Calculated properties

* the gas-phase reaction Ti(C5Me5)(OMe)3 + H2 → TiH(OMe)3 + C5Me5H: PBE0-D3(BJ) (remark: not checked against measurements) one-step barrier height in enthalpy at 298 K with respect to the free reactants 211.0 kJ/mol, entropy change from separated reactants to the transition state of one step (298 K, 1 bar) -134 J/(mol K)
* bare W(110), reaction [C2H3O2]* + Hf(NMe2)4 → NMe2* + [C2H3O2]Hf(NMe2)3* (Hf(NMe2)4 = tetrakis(dimethylamido)hafnium) at a full inhibitor layer of acetic acid (bound by AcOH → C2H3O2* + ½ H2; 7.4 per nm²), less one molecule per cell,, 1.48 nm² cell, gas at 10 Pa: transition-state theory on rev-vdW-DF2//r2SCAN+rVV10 (remark: not checked against measurements; from a constrained structure, not a true saddle; with estimated vibrations) log k (base 10, k in s⁻¹) for the surface reaction from the adsorbed state at 250 °C -42.3
* reaction Ru(tmm)(CO)3(g) + 4 NH3(g) → Ru(s) + 4 HCN(g) + 3 CO(g) + 7 H2(g), tmm: trimethylenemethane: CCSD(T) with measured sublimation enthalpies ΔH_298K for the reaction 7.98 eV
* gaseous B(NMe2), name: (dimethylamido)boron: binary-encounter-Bethe (BEB) theory on Hartree-Fock orbitals with an ωB97M-V threshold (remark: not checked against measurements) total electron-impact ionization cross section at 10 eV 0.326 Å², total electron-impact ionization cross section at 12 eV 0.854 Å², total electron-impact ionization cross section at 15 eV 1.68 Å², total electron-impact ionization cross section at 20 eV 3.51 Å², total electron-impact ionization cross section at 30 eV 6.43 Å², total electron-impact ionization cross section at 50 eV 8.87 Å²
* the aqueous oxidation of the Si-H bond of SiH2F-H by HO2⁻, 3 further explicit waters, etchant at 1 mol/L, multistep oxidation: PBE0-D3(BJ)/SMD//B3LYP-D4 (remark: this method missed its lab check; the change with temperature is unreliable) common logarithm of the transition-state theory (TST) rate per bond per second in 1 molar etchant at 80 °C 4.7
* amorphous In-Zn oxide (In:Zn = 2:1), H atom (of a hydroxyl; nearest O at 0.980 and 1.87 Å; its O has Zn at 2.08 Å (which has 5 O), In at 2.24 Å (5 O), Zn at 2.26 Å (5 O)) at interstitial H (charge -1; as a hydroxyl; nearest metals Zn at 2.5 Å, Zn at 2.6 Å, In at 2.6 Å, In at 2.6 Å and In at 2.8 Å): HSE06 on r2SCAN geometries (remark: such values missed their lab check, which had only other elements; a learned potential made the glass; it may ionize in a larger cell; metals trap two of the electrons, and in HSE06 such forms are almost never as stable as charge +1; includes a lasting rearrangement of the glass) nuclear quadrupole coupling constant C_Q of ²H 0.249 MHz, EFG asymmetry parameter η 0.05
* MgO in Fm-3m, Zn on Mg's site, in its lowest form at each charge: HSE06 hybrid DFT (remark: the supercell may bias an open shell's anisotropy; not checked against measurements) ΔEf (q = +1, EF = E_VBM) at a hydrostatic volume change ΔV/V0 = -1.5% 19 meV, ΔEf (q = +1, EF = E_VBM) at a hydrostatic volume change ΔV/V0 = +1.5% -19 meV, ΔEf at -2% biaxial strain in the (001) plane, lowest-energy defect orientation, q = +1, EF = E_VBM 16 meV, ΔEf at +2% biaxial strain in the (001) plane, lowest-energy defect orientation, q = +1, EF = E_VBM -39 meV, change in defect formation energy at -1% strain under uniaxial stress along [110] for charge state +1, most favorable orientation, Fermi level at the VBM 25 meV, change in defect formation energy at +1% strain under uniaxial stress along [110] for charge state +1, most favorable orientation, Fermi level at the VBM 28 meV
* m-hafnia, vacancy–vacancy complex (v_O–v_O), charge -2, on the O site with 4 Hf at 2.14 to 2.25 Å: r2SCAN meta-GGA (remark: the ground state's spin is unsure; the vacancy's electrons may be shared out unevenly) mean QTAIM charge q(O) of 2 atoms 3.3 Å from the centre of the defect -1.31 e, O Bader charge averaged over 2 atoms of the type with the lower signed value among 2 types 3.9 Å from the defect center -1.37 e, average Bader charge of 2 O atoms 3.9 Å from the defect center (higher-valued of 2 types at that distance) -1.29 e
* clean InAs(110), reaction N (adatom) + As (top layer) → N (top layer) + As (adatom) (an adatom's exchange into the top layer), 1.57 nm² cell: HSE06-D3(BJ)//r2SCAN+rVV10 (remark: not checked against measurements) E_rxn 0.66 eV, reaction energy for forming the product at the most favourable site found 0.11 eV
* Ni substitutional at the Se site of freestanding single-layer 1T-PtSe2: r2SCAN+rVV10 favoured charge state q for EF in the middle of the gap 0.00 e
* AuAl2 (purple gold) in Fm-3m, no. 225, fluorite-type structure, in tension along [111], other stresses relaxed: RPBE (remark: not checked against measurements) engineering tensile strain at peak stress 22.5 %
* tantalum- and nitrogen-doped TiO2 anatase (1 Ta in place of titanium and 1 N in place of oxygen in 8 formula units), lowest arrangement found, stress-free: DFT (PBEsol) (remark: the same calculation in r2SCAN+rVV10 missed its lab check; these methods wrongly put other TiO2 phases below rutile) relative energy (rutile = 0) -69.0 meV per formula unit
* splitting of Ge(OH)F2-OGe(OH)3 (GeO2 model cluster) at the Ge–O bond by H2O2 (its O–O bond remaining unbroken) under aqueous conditions, 3 further explicit waters, etchant at 1 mol/L, associative path: PBE0-D3(BJ)/SMD//B3LYP-D4 (remark: this method missed its lab check) Gibbs energy of activation at 25 °C taken as the largest increase from the reactants or any preceding minimum 34.4 kJ/mol, common logarithm of the transition-state theory (TST) rate per bond per second in 1 molar etchant at 25 °C 6.8
* InGaZnO4 in a low-density amorphous state at 5.24 g/cm³, Zn atom (neighbours O at 1.85, 1.86 and 2.00 Å; nearest metal Ga at 2.72 Å; 4.1 Å from the defect) at an O vacancy (charge +1; the missing O was bonded to 1 In, 1 Ga and 1 Zn; nearest metals In at 1.8 Å, Zn at 2.1 Å, Ga at 2.8 Å, In at 3.0 Å and Ga at 3.3 Å): LAK on r2SCAN geometries (remark: not checked against measurements; a learned potential made the glass; the isotropic part lacks core polarization; this form is never the stable one in HSE06) A_iso(⁶⁷Zn) 22.5 MHz, principal value of A(⁶⁷Zn) with the smallest magnitude 21.9 MHz, principal ⁶⁷Zn hyperfine coupling constant of intermediate magnitude 22.1 MHz, principal value of A(⁶⁷Zn) with the largest magnitude 23.5 MHz
* gas-phase dissociative electron attachment e⁻ + HfCp2H → HfCpH⁻ + Cp: ωB97M-V//ωB97X-D3(BJ) (remark: not checked against measurements) thermochemical threshold at 0 K 4.56 eV
* diamond cubic Si in Fd-3m, interstitial H next to interstitial O, charge +1, Cs symmetry, atom: the defect's O, with 2 Si as neighbours: r2SCAN meta-GGA Einstein wavenumber ν̃_E in the stiffest direction with the remaining atoms held fixed 943 1/cm, single-atom vibrational frequency along the axis of intermediate stiffness with all other atoms frozen 368 1/cm, Einstein wavenumber along the softest principal axis (all other atoms fixed) 191 1/cm
* SiHN(CH3)2* → N(CH3)2* + SiH* on Si-terminated CoSi2(111): harmonic transition-state theory on RPBE//rev-vdW-DF2 log10 kf(200 °C) in s⁻¹ 10.8, log10 kf(300 °C) in s⁻¹ 11.2, log10 kf(400 °C) in s⁻¹ 11.5, log10 of the reverse reaction rate per site in s⁻¹ at unit coverages and 300 °C 10.7
* S in place of Co at the CoAl(110) / 3C-SiC(111) (Si-terminated) coincidence interface, one solute atom per 0.90 nm², matched at 8:11 surface cells, rotated by 12.4°, SiC strained by 3.1% and -3.3%: r2SCAN meta-GGA (remark: not checked against measurements; an idealized interface, with no sites tried inside the SiC; the host has moments that may be an artifact; the interface was relaxed in a higher electronic state; includes a transfer of charge that parted faces wouldn't have) energy of segregation to the SiC free surface created by fracture, from a substitutional site in bulk CoAl (negative if exothermic) -4.91 eV
* wurtzite aluminum nitride in P63mc, no. 186, As atom occupying a N lattice site (As_N), charge +2, spin 1, about Cs symmetry, nucleus: N with 4 Al at 1.84 to 1.90 Å, 3.28 Å from the atom with the most spin, mean of 2 alike: PBEsol on HSE06 geometries isotropic hyperfine parameter A_iso of ¹⁴N 1.72 MHz, ¹⁴N anisotropic hyperfine constant b (A∥ = a + 2b) 1.50 MHz, ¹⁴N NQCC -0.22 MHz, local spin population from Voronoi analysis 0.057 electrons
* shorted Hf0.5Zr0.5O2-based FeCAP (Pca21 phase, (001) orientation) with WSi2(001) electrodes terminated by silicon, 8 cation planes thick, ordered alloy, tetragonal WSi2 strained to fit the film, abrupt single-domain model, polarization counted from cubic fluorite, polarized from bottom to top, with one O moved from the film's outermost layer into the electrode at the top interface, one per 53 Å², neutral cell, planes counted from the interface that the polarization points away from: r2SCAN+rVV10 (remark: not checked against measurements) LDOS at EF (cation plane 1) 0.059 per eV per cation, LDOS at EF (cation plane 2) 0.0032 per eV per cation, LDOS at EF (cation plane 3) 0.00020 per eV per cation, LDOS at EF (cation plane 4) 1.8e-05 per eV per cation, LDOS at EF (cation plane 5) 7.2e-05 per eV per cation, LDOS at EF (cation plane 6) 0.0011 per eV per cation
* the reaction Al(CH3)3* → Al(CH3)2* + CH3* on Al-terminated θ-CuAl2(001) precovered with 1.6 hfac per nm², 1.83 nm² cell, hfac: hexafluoroacetylacetonate: optB88-vdW//rev-vdW-DF2 (remark: the same calculation in rev-vdW-DF2 missed its lab check on clean surfaces' barriers; the surface itself rearranges; the barrier may be far too high, as the path may not begin at the reactant's lowest pose; the layer rearranges into a higher form than its reference, and a lower one may exist) Ea from the adsorbed reactant 0.36 eV
* Ti(CH3CH(CH3)O)4 on the Al termination of Al3Ti(110): rev-vdW-DF2 change in zero-point energy upon adsorption 0.04 eV, Bader charge on the adsorbate (net) -1.96 e, ΔΦ upon adsorption (1 adsorbate per 1.87 nm²) -1.04 eV, highest harmonic wavenumber of the adsorbate 3034 1/cm
* gas-phase reaction SnH2 → Sn + H2: ωB97M(2)//ωB97M-V (remark: not checked against measurements; the products need a change of spin) enthalpy of activation at 298 K (one step) 133.6 kJ/mol
* Ca2 Ge1 Pt2 in C2/c, no. 15, r2SCAN structure, axes b < c < a: r2SCAN+SOC + Boltzmann transport with a constant relaxation time (remark: the same calculation in r2SCAN missed its lab check on Hall coefficients for a constant mean free path; the mean Hall coefficient's sign depends on the scattering that is assumed; so anisotropic that a polycrystal's value can lie far from the mean) directional mean of the ordinary Hall coefficient for ωcτ ≪ 1 at 295 K (RH < 0 for electrons) 1.31 ×10⁻¹⁰ m³/C
* free pair of neutral magnesium and cesium atoms, lowest electronic state found, relative to the separate atoms: scalar-relativistic LDA (remark: not checked against measurements) interatomic potential at 3 Å 0.449 eV, interatomic potential at 3.25 Å 0.101 eV, interatomic potential at 3.5 Å -0.091 eV, interatomic potential at 3.75 Å -0.184 eV
* fragmentation of an isolated TeO(OH)2 molecule into TeO(OH)⁻ and OH upon electron attachment: B2GP-PLYP-D3(BJ)//ωB97X-D3(BJ) (remark: not checked against measurements) thermochemical threshold at 0 K 1.50 eV
* tetragonal P42/nmc phase of Hf0.5Zr0.5O2 with Sn on 6.25% of the cation sublattice and charge-uncompensated vacancies on 1.56% of the O sublattice, stress-free, one quasi-random Hf15Zr15Sn2O63 cell: HSE06 hybrid DFT (remark: not checked against measurements; the tetragonal cell is distorted, and is tetragonal only on average) calculated electronic band gap (counting any defect levels) 4.04 eV
* 4-layer MoSe2 slab with the stacking sequence AbA/BaB/AcA/CaC, sites lettered from the bottom, anions in capitals: r2SCAN+rVV10 (remark: not checked against measurements) interlayer binding energy per interface 21.99 meV/Å^2, electrostatic potential offset between vacuum plateaus (top minus bottom) -49.5 mV, OOP 2D polarization (positive when pointing up) -0.438 pC/m
* intermediate 1 for Si-N scission in Si(NH2)2F-NHSiH3 (Si3N4 cluster model) by aqueous HF2⁻, no further explicit waters, etchant at 1 mol/L, associative path; at this point: adduct: B3LYP-D4/C-PCM Si–N distance to the leaving group 1.815 Å
* interstitial O in amorphous In-Ga-Zn-O with an In:Ga:Zn atomic ratio of 10:1:1, at a site where it rests at charge 0 as a peroxide ion, with O bonded to In at 2.24 Å, Ga at 2.26 Å, In at 2.27 Å, and O bonded to In at 2.14 Å, In at 2.29 Å, Fermi level at the conduction band minimum, against ½O2: DD-PBE0 (remark: a learned potential made the glass; not checked against measurements, and a related check on crystals missed; one site in one model) E_f (q = 0) 0.97 eV, E_f (q = -2) -0.59 eV
* fluorine substituting for oxygen in amorphous indium gallium zinc oxide (In:Ga:Zn = 2:1:3), at an O site originally bonded to In at 2.10 Å, In at 2.10 Å, Zn at 2.17 Å, In at 2.26 Å, Fermi level at the conduction band minimum, against ½F2 and ½O2: HSE06 hybrid DFT (remark: a learned potential made the glass; not checked against measurements; one site in one model) E_f (q = +1) -1.40 eV
* Ni2Si (dinickel silicide) in Pnma, no. 62, free-standing 0.64 nm diameter [001] nanowire, 21 atoms per repeat, as Ni14Si7: PBEsol on rescaled r2SCAN geometries (remark: not checked against measurements) excess energy with respect to bulk at 0 K 1.035 eV/atom, excess energy normalized by the nominal surface area at 0 K 2.49 J m-2